{"formula": "SiGe₅N₈", "sg": "Pm, monoclinic", "case": "Sb replacing Ge (SbGe) (site 5 of 5), substituted fraction x = 1/10", "xc": "LDA", "theoretical max. energy gap near E_F [eV]": 1.766, "theoretical HOMO-LUMO gap [eV]": 0.000}
{"formula": "LiInAsCl", "sg": "R3m", "case": "(11-20) surface, 4.2 Å film", "xc": "PBE+D4", "theoretical min. direct gap [eV]": 2.194}
{"formula": "Al₂CuIr", "sg": "P4/mmm, tetragonal", "xc": "PBEsol", "density of states within about 0.2 eV of the Fermi energy [states/eV per atom]": 0.266, "mean Fermi speed [10⁵ m/s]": 7.158}
{"formula": "HfTiO₄ (hafnium titanate)", "sg": "P2₁, monoclinic", "case": "(100) facet, thickness t = 9.9 Å", "xc": "PBE+U", "ionization energy [eV]": 7.17}